Simulation summary

MoO2Br2 adsorbed on Si-terminated tetragonal MoSi2(112) precovered with 5.6 I per nm² (1.24 nm² cell) was studied in r2SCAN+rVV10//rev-vdW-DF2 (remark: the same calculation in rev-vdW-DF2 missed its lab check on clean surfaces; the surface itself rearranges; the layer rearranges into a higher form than its reference, and a lower one may exist; the search may have missed a lower arrangement of the layer), where its binding energy to the surface (negative if bound) equals -2.70 eV.
V migration by the vacancy mechanism in Nb4N3 [I4/mmm] (on Nb's site, paired with a vacancy of Nb, rich limits set by the pure elements or spontaneous vacancies, ignoring other compounds) was studied in optB86b-vdW on r2SCAN geometries (remark: the same calculation in r2SCAN missed its lab check; diffusion in real samples may be far faster), where its activation energy of diffusion with equilibrium vacancies, Nb-rich equals 5.17 eV and its activation energy of diffusion with equilibrium vacancies, N-rich equals 3.16 eV.
Within r2SCAN with semicore states, a Ga atom (bonded to 4 O at 1.81 to 1.88 Å) (the 3rd highest in coupling of 3 such) in a-InGaZnO (In:Ga:Zn = 1:3:2) (defect-free quenched configuration #6) (remark: such values missed their lab check; a learned potential made the glass) is found to have a ⁷¹Ga C_Q of 12.5 MHz.
Within HSE06, a pair made of Hf on the La site and a missing O atom in A-type La₂O₃ (most favourable atomic arrangement for each defect charge) (remark: not checked against measurements) is found to have a relaxation volume for q = +2, E_F at the VBM of -7.2 Å³ and a relaxation volume at charge +2, Fermi level at the bottom of the conduction band of -5.6 Å³.
The reaction GeH4(g) → GeH3* + H* (dissociative adsorption; GeH3 goes to the In atom and H to the P atom) at the two atoms of one dimer (bare In and bare P) on clean InP(001)-2×4 with mixed dimers (2.77 nm² cell) was studied in rev-vdW-DF2//r2SCAN+rVV10 (remark: not checked against measurements), where its initial-state adsorption energy ΔE_ads (negative if energetically favourable) equals -0.29 eV and its E_rxn of the product vs. separated reactants equals -0.76 eV.
S trapped at a vacancy of Ni in Ni2Al3 [P-3m1] (S next to 7 Al, including the vacancy's formation, S taken from H2S with release of H2, removed Ni referred to the pure element) was studied in r2SCAN (remark: not checked against measurements), where its energy of solution ΔE_sol (ZPE not included) equals 2.29 eV and its solution energy E_sol including zero-point energy equals 2.20 eV.
Within rev-vdW-DF2, the band of the Ge-H stretch of GeH bonded to three Si (one mode per cell) at the reacting site after the step SiH3CH3(g) → SiH2CH3* + H* (at neighbouring atoms of two dimers in one row (bare Ge and bare Ge)) on clean (2 × 1) Si(001) surface (2.4 nm² per periodic cell) (remark: not checked against measurements; the product may have lower forms) is found to have an integrated IR absorption intensity per cell, polarised along the surface normal of 19 km/mol.
Within LC-ωPBE-D3(BJ)/SMD//B3LYP-D4 with no outer waters, the aqueous conversion of [Co(C6H6NO6)(H2O)2]⁻ (distorted octahedral, quartet, ligand bound by 1 amine N and 3 carboxyl O) to [Co(C6H6NO6)(H2O)3]⁻ (capped octahedral, quartet, ligand bound by 1 amine N and 3 carboxyl O) (balanced by liquid water; ligand, in any protonation state: nitrilotriacetate) (remark: not checked against measurements) is found to have a standard Gibbs energy difference (products − reactants) at 25 °C of 21.0 kJ/mol.
Within HSE06-D3//r2SCAN+rVV10, HBr at the mono-Cl-terminated Ge(111) surface, one Cl per topmost Ge (0.80 intact molecules per nm²) (remark: not checked against measurements) is found to have a ΔE_ads (negative means binding) of -0.18 eV.
An In atom (bonded to 6 O; 3.73 Å from the defect) at an O vacancy (charge +2; the missing O was bonded to 1 In and 2 Ga; nearest metals In at 2.2 Å, Ga at 2.4 Å, Ga at 3.2 Å, In at 3.7 Å and Ga at 3.8 Å) in a-InGaZnO (In:Ga:Zn = 3:2:1) was studied in HSE06 on r2SCAN geometries (remark: such values missed their lab check, which had only other elements; a learned potential made the glass), where its ¹¹⁵In nuclear quadrupole coupling constant (C_Q) equals 214 MHz.
Within r2SCAN ΔSCF, the nearest metal to an H on metal at an O vacancy holding one H (charge -1; with two electrons trapped on metals) in a-InGaZnO (In:Ga:Zn = 3:1:2) (remark: not checked against measurements; a learned potential made the glass; most sites may ionize in a larger cell; some sites aren't minima in HSE06; some sites include a lasting rearrangement of the glass; most sites are probably less stable than at charge +1) is found to have an In 3d XPS BE shift variability between sites where the probed atom is In (1 SD, n = 7) of 0.14 eV.
interstitial C near the SiO₂/4H-SiC interfaces on both polar faces (model 3) (4.9 Å into the amorphous SiO₂ from interface 1, the Si face, (0001), of 4H-SiC against SiO₂, bonded to 1 O + 1 Si at charge +2, bonded to 1 O + 2 Si at charge -1) was studied in r2SCAN (remark: one site in one model; a metastable level in HSE06; includes a wider rearrangement of the stack; the defect moves or rebonds away from this site; not converged with the cell's size; its depth differs with its charge; the same calculation in HSE06 missed its lab check), where its +2/+1 CTL referenced to the 4H-SiC VBM equals 0.09 eV.
Hf on Al's site next to a vacancy of Al in wurtzite AlN [P63mc] (charge 0, spin 1, about Cs symmetry, nucleus: Al with 4 N at 1.87 to 1.89 Å, 1.87 Å from the atom with the most spin, mean of 2 alike, the lower in isotropic coupling's size of 2 such) was studied in PBEsol on HSE06 geometries (remark: the isotropic part lacks core polarization), where its ²⁷Al isotropic hyperfine coupling constant equals -12.3 MHz and its ²⁷Al dipolar hyperfine coupling b (A_∥ = a_iso + 2b) equals 0.54 MHz.
The reaction GaCl3(g) → GaCl2* + Cl* (dissociative adsorption; GaCl2 goes to the Ga atom and Cl to the N atom) at two top atoms that face each other across a trough (bare Ga and bare N) on clean (101̄0) surface of GaN (in-plane supercell area 1.32 nm²) was studied in HSE06-D3(BJ)//r2SCAN+rVV10 (remark: not checked against measurements), where its binding energy before reaction (negative if bound) equals -3.47 eV.
Within HSE06+rVV10 on r2SCAN+rVV10 geometries, V adatom on a free-standing GaSe monolayer containing a single top-layer Se vacancy (remark: not checked against measurements; assumes that the spin changes freely; leaving the opening costs more) is found to have a through-plane migration barrier across the sheet from the deepest site of 2.81 eV.
Within r2SCAN+rVV10//rev-vdW-DF2, the reaction CoH(PF3)4* → Co(PF3)4* + H* on Si-terminated CoSi2(111) precovered with 16.1 Si per nm² (1.49 nm² cell) (remark: the same calculation in rev-vdW-DF2 missed its lab check on clean surfaces' barriers; no saddle, and the path may rise further) is found to have an E_max(proposed path) − E(adsorbed reactant) of 0.29 eV and a top of the proposed energy profile, with the gas-phase reactant as the zero of energy of -0.27 eV.
Within DD-PBE0 on HSE06 geometries, a pair made of Be on the B site and Si on the B site in h-BN [#194] (defect charge -1, spin quantum number S = 1/2, quasi-C1 symmetry, lattice fixed at experiment) (remark: this charge is never the stable one) is found to have a summed spin population Σρ(B) of 0.11 electrons, a summed spin population Σρ(Be) of 0.00 electrons, a summed spin population Σρ(N) of 0.32 electrons and a summed spin population Σρ(Si) of 0.57 electrons.
Sn on the Mg site in rocksalt MgO (charge +1, spin 1/2, about Oh symmetry, nucleus: Mg with 6 O at 2.06 to 2.11 Å, 4.25 Å from the atom with the most spin, mean of 6 alike) was studied in r2SCAN on HSE06 geometries (remark: this charge is never the stable one; the isotropic part lacks core polarization), where its isotropic part of the ²⁵Mg hyperfine tensor equals -5.64 MHz and its ²⁵Mg axial hyperfine parameter b (A∥ = a + 2b) equals -0.37 MHz.
Ir on the Ga site in CuAu-type InGaAs₂ (In and Ga in alternate (001) planes (the real alloy is mostly random), charge +2, atom: In with 4 As at 2.61 to 2.70 Å, 4.2 Å from the defect) was studied in r2SCAN, where its QTAIM atomic charge of In in the ground state equals 0.69 e and its shift in the QTAIM atomic charge of In from its value in the defect-free crystal equals -0.02 e.
the aqueous cleavage of the Ge-O bond of Ge(OH)F2-OSiH3 (a cluster model of SiGe's oxide) by water (3 further explicit waters, in pure water, associative path) was studied in LC-ωPBE-D3(BJ)/SMD//B3LYP-D4 (remark: this method missed its lab check; no saddle was found, so a constrained structure stands in for it; in ωB97M-V/SMD it lies below a neighboring minimum, so is no barrier from that side), where its G(TS1) − G(separated reactants) for Ge–O formation at 25 °C equals 18.1 kJ/mol.
The reaction Si-O + HCl → Si-Cl + H-O of one molecule with one Si-O bond in low-density amorphous form of SiO₂ (single site chosen for a low-energy product: bond length 1.64 Å, Si under attack with 4 O neighbors, departing O with 2 Si neighbors and a bond angle of 134°) was studied in r2SCAN+rVV10 (remark: barely checked against measurements; the glass is a bond-switching model; probably about 0.2 eV too low, to judge by coupled cluster on molecules), where its transition-state energy relative to the gas-phase molecule and pristine glass equals 0.91 eV and its activation barrier ΔE‡ referenced to the molecule's most stable precursor state at the bond equals 1.20 eV.
N₂H₄* dissociating into NH₂NH* and H* on Mo (110) precovered with 1.1 methylbenzene per square nanometre (slab cell with a surface area of 1.75 nm²) was studied in rev-vdW-DF2 (remark: this method missed its lab check on clean surfaces' barriers), where its intrinsic activation energy of the surface step, from the adsorbed reactant equals 0.50 eV and its transition-state energy relative to the separately adsorbed products equals 1.84 eV.
Within harmonic transition-state theory on RPBE//rev-vdW-DF2, the elementary step SiH₃CH₃* → SiH₂CH₃* + H* on CoSi(100) (Co/Si termination, CO precoverage 3.4 nm⁻²) (slab cell with a surface area of 1.17 nm²) is found to have a log10 of the forward rate coefficient in s⁻¹ at 200 °C of 10.8, a log10 of the forward rate coefficient in s⁻¹ at 300 °C of 11.3, a log10 of the forward rate coefficient in s⁻¹ at 400 °C of 11.6, a log10 of the backward rate constant in site⁻¹ s⁻¹ at 300 °C and unit coverages of 10.0 and a log₁₀ of the reaction probability per gas-surface collision at 300 °C, without blocking by the layer of -0.6.
Within DLPNO-CCSD(T)/CBS//B3LYP-D4 plus ωB97M-V/SMD solvation, OH⁻ attack on the Si-O bond of Si(OH)₃-OH in water (extra explicit waters: 4, etchant: 1 M, mechanism: associative) (remark: this method missed its lab check) is found to have a reactant-complex free energy at 25 °C, referenced to the free reactants of -8.9 kJ/mol, a G(TS1) − G(separated reactants) for Si–O formation at 25 °C of 42.0 kJ/mol, a ΔG of the adduct intermediate with respect to the separate reactants at 25 °C of 9.6 kJ/mol, a Gibbs energy of the Si–O cleavage transition state (TS2) at 25 °C measured from the reactants at infinite separation of 40.2 kJ/mol and a product-complex free energy at 25 °C, referenced to the free reactants of -10.1 kJ/mol.